Calculated properties

Q: What does LDA give for Tl at the In position (site 2 of 2) in CsYIn2Cl6 (R3, No. 146) (1 in 6) (remark: doubtful: it includes the strain energy of another functional's geometry)?
A: The substitution energy is -0.36 eV.

Q: What does r²SCAN give for a neutral missing Ga atom in Ca3GaN (Pm-3m, No. 221) (35-atom cell, from the pure elements)?
A: The ΔE_f is 0.83 eV.

Q: What does PBEsol+DMFT give for CuCr2Te4 (I4_1/amd, No. 141)?
A: The largest lasting magnetic moment of any d shell in the paramagnetic regime is 3.335 μB and the largest instantaneous d-shell moment m_inst is 3.554 μB.

Q: What does r²SCAN give for neutral Ta on the vanadium site in Ta2VFe3 (R-3m, No. 166) (24-atom cell, from the pure elements) (remark: doubtful)?
A: The ΔE_f is 0.73 eV.

Task: estimate the r²SCAN result for Al at the Zn position (12-fold site) in YPd4Zn8 (C2/m, No. 12) (1 in 16).
Answer: substitution energy -0.56 eV

Q: What does r²SCAN give for Pt3PdTe8 (C2/m, No. 12)?
A: The near-Fermi-level density of states (DOS, window half-width ≈ 0.4 eV) is 0.372 states/eV per atom.

Task: estimate the LDA+U+SOC result for SrNiTeO6 (11-20) (P312, No. 149) (5.0 Å film) (remark: doubtful: it includes the strain energy of another functional's geometry).
Answer: surface energy per unit area 1.32 J m-2

Task: estimate the r²SCAN result for Ba3ScTi2O9 (P-3m1, No. 164).
Answer: near-Fermi-level density of states (DOS, window half-width ≈ 0.4 eV) 0.436 states/eV per atom, near-E_F spin polarization -45.03 % and largest single-site spin moment (m_max) 0.201 μB

Q: What does vdW-DF-cx give for a neutral missing O atom (site 12 of 12) in PbBi3Fe3TiO12 (P1, No. 1) (40-atom cell) (remark: not the ground state)?
A: The net spin magnetization integrated over the cell is 28 μB and the largest single-site spin moment (m_max) is 3.884 μB.

Q: What does r2SCAN+D3(BJ)-ATM give for Si at the B position in a sheet of BSe (1 in 32)?
A: The net spin magnetization integrated over the cell is 1 μB and the largest single-site spin moment (m_max) is 0.052 μB.

Q: What does r²SCAN give for the (010) surface of TaNbMoP3 (Cm) (8.2 Å film)?
A: The WF is 4.23 eV.

Q: What does r2SCAN+rVV10 give for TaW4Ir5 (110) (P4/mmm, No. 123) (3.9 Å film)?
A: The near-Fermi-level density of states (DOS, window half-width ≈ 0.2 eV) is 0.882 states/eV per atom.